At the RPBE on r2SCAN geometries level, Na on Ir's site in IrSi (Pnma) (rich limits set by the pure elements or spontaneous vacancies, ignoring other compounds) (remark: not checked against measurements) shows a Na impurity formation energy in the Ir-rich limit, referenced to bulk Na of 2.38 eV and a Na impurity formation energy in the Si-rich limit, referenced to bulk Na of 1.05 eV.
At the rev-vdW-DF2//r2SCAN+rVV10 level, initially bare rutile GeO2(110), after replacing 8.4 O per nm² by S (1.07 nm² slab cell) (remark: a rebuilt layer, which a real surface needn't reach; sensitive to the slab's thickness) shows a change in the vacuum level from the unmodified surface, with potentials aligned deep in the slab of -0.03 eV.
According to r2SCAN, GaP:Ge (F-43m, N_Ge = 7.7×10²⁰ cm⁻³, 3.12% of P sites) (neutral dopants in a periodic supercell, undoped r2SCAN lattice parameters) (remark: not checked against measurements) has a Δ(EV − EF) due to SOC for the undoped host with rigid bands at the same hole concentration p of 0.026 eV.
According to LAK on r2SCAN geometries, an In atom (neighbours O at 2.11, 2.21, 2.23, 2.24 and 2.26 Å; nearest metal Zn at 2.96 Å; 1.99 Å from the defect) at an O vacancy holding one H (charge 0; as H on metal; the missing O was bonded to 3 In; nearest metals In at 1.8 Å, In at 2.0 Å, In at 2.2 Å, Zn at 3.1 Å and Zn at 3.3 Å) in low-density amorphous InGaZnO₄ (4.75 g/cm³) (remark: not checked against measurements; a learned potential made the glass; it may ionize in a larger cell; the isotropic part lacks core polarization; this form is never the stable one in HSE06) has an A_iso(¹¹⁵In) of 1464 MHz, a principal value of A(¹¹⁵In) with the smallest magnitude of 1411 MHz, a middle eigenvalue of the In-115 hyperfine matrix (ordered by magnitude) of 1416 MHz and a ¹¹⁵In HFCC (largest-magnitude principal component) of 1564 MHz.
At the rev-vdW-DF2 level, a substitutional H atom in the topmost atomic layer of the stepped Rh(211) surface (H sitting off-center within the vacancy, E_f of the vacancy included) (remark: this method missed its lab check on pure metals) shows an E_f(H_Rh) with μ_H = ½ E(H₂, g) and μ_Rh from bulk Rh of -0.21 eV and a ΔE_seg (this site minus the equivalent site at 4.5 Å depth) of -2.05 eV.
At the r2SCAN+rVV10 level, one adsorbed O atom on an Ag(100) substrate (remark: this method missed its lab check on barriers) shows an adatom migration barrier for hopping in the most favorable direction of 0.906 eV.
According to HSE06, an interstitial iron atom (Feᵢ) in ceria (CeO₂) (Fm3̄m) has a nearest-neighbour distance dNN of Fe (neighbour: O), charge +6 of 1.80 Å, a nearest-neighbour distance dNN of Fe (neighbour: O), charge +5 of 1.81 Å, a nearest-neighbour distance dNN of Fe (neighbour: O), charge +4 of 1.82 Å, a nearest-neighbour distance dNN of Fe (neighbour: O), charge +3 of 1.91 Å, a nearest-neighbour distance dNN of Fe (neighbour: O), charge +2 of 2.26 Å and a nearest-neighbour distance dNN of Fe (neighbour: O), charge +1 of 2.30 Å.
According to r2SCAN-D4/SMD//B3LYP-D4, the aqueous cleavage of the Si-Si bond of SiH(OH)-SiH₂ in the ring SiH(OH)(SiH₂)₅ (a cluster model of amorphous silicon) by OH⁻ (3 added explicit waters, c(etchant) = 1 mol/L, along the associative path) (remark: this method missed its lab check; the change with temperature is unreliable) has a log10 of the pseudo-first-order Eyring rate constant per bond in s⁻¹ at 80 °C and 1 mol/L etchant of 4.2.
At the r2SCAN ΔSCF on r2SCAN+rVV10 geometries level, a surface O atom (bonded to H and Zn; accepting 2 H bonds from O; 0.6 Å above the adsorbate-free surface's top heavy atom) beside intact adsorbed H2O on ZnO(0001) (wurtzite, hydroxylated, 5.6 bridging OH/nm²) (adsorbed at an areal density of 0.92/nm²) (remark: the slab has an unscreened polarization field; a bond of the surface opens) shows a final-state (screening) contribution to the O 1s binding energy shift from the substrate line of 1.35 eV.
According to PBEsol, a single Hf adatom on Ru(10-10) has a shortest distance to an Ru atom at the transition state of the lowest-barrier hop of 2.38 Å, a zTS − z_top(clean) for the lowest-barrier hop of 1.52 Å, a Bader partial charge at the lowest-barrier hop's transition state of 1.14 e and a magnitude of the Hirshfeld atomic spin population N↑ − N↓ of the adatom at the easiest hop's saddle point of 0.00 μ_B.
At the HSE06 on r2SCAN geometries level, the nitrogen recoil atom in Si₂N₂O (disilicon dinitride oxide) (sinoite structure with c < b < a, coordination 3 Si, 200-atom supercell at 0 K, recoil ≈3° away from [001], 63° from the nearest bond vector, path missing the N atom 4.8 Å ahead by 0.2 Å, one trajectory with a 61.6 eV recoil) (remark: not checked against measurements) shows a max. PE over trajectory frames (perfect lattice taken as zero) of 47.69 eV.
According to optB86b-vdW on r2SCAN geometries, rhodium impurity atoms dissolved in hexagonal MoC (molybdenum monocarbide) (P6̄m2) (rich limits from the elemental reference phases or the onset of spontaneous vacancy formation, neglecting secondary compound phases) (remark: the same calculation in r2SCAN missed its lab check) has an equilibrium activation energy Q for diffusion via Mo vacancies in the Mo-rich limit, measured from its lowest-energy site of 8.99 eV and an equilibrium activation energy for diffusion by the Mo vacancy mechanism, relative to its most stable site (C-rich limit) of 8.54 eV.
According to HSE06 on r2SCAN geometries, a Ga atom (bonded to 5 O; 3.77 Å from the defect) at interstitial H (charge +1; as a hydroxyl; nearest metals Ga at 2.3 Å, Ga at 2.6 Å, Ga at 2.8 Å, Ga at 2.8 Å and Ga at 2.8 Å) in amorphous In-Ga oxide (In:Ga = 1:5) (remark: such values missed their lab check; a learned potential made the glass; the sign means little, as η is near 1) has a ⁷¹Ga quadrupole coupling C_Q (eQV_zz/h) of -22.0 MHz.
At the detailed balance with unit sticking on r2SCAN+rVV10//rev-vdW-DF2 level, AlI3 adsorbed on Al/Cu-terminated η2-CuAl(001) (axes b < c < a) (remark: the same calculation in rev-vdW-DF2 missed its lab check on binding energies) shows a log10 k_des(200 °C) in s⁻¹ of -9.8, a log10 k_des(300 °C) in s⁻¹ of -5.2 and a log10 k_des(400 °C) in s⁻¹ of -1.9.
At the harmonic transition-state theory on rev-vdW-DF2 level, the reaction Ni(iPr-amd)2* + H* → Ni(iPr-amd)* + HiPr-amd* on Al-terminated NiAl(100) (HiPr-amd: N,N'-diisopropylacetamidine, iPr-amd: N,N'-diisopropylacetamidinate) (remark: this method missed its lab check on barriers; the path may rise further; only an estimate, as no saddle converged) shows a log10 of the reverse rate constant in s⁻¹ at 300 °C, per site at unit coverages of -29.6.
At the DD-PBE0 level, one added water molecule (whole or as two hydroxyls) in amorphous In-Zn oxide (In:Zn = 2:1) (mean over sites beside voids, Fermi level at the conduction band minimum, against water vapour) (remark: a learned potential made the glass; not checked against measurements, and a related check on crystals missed; without dispersion) shows a ΔEf, charge 0, two hydroxyls of -1.16 eV and a ΔHf, charge 0, as an intact molecule of -0.53 eV.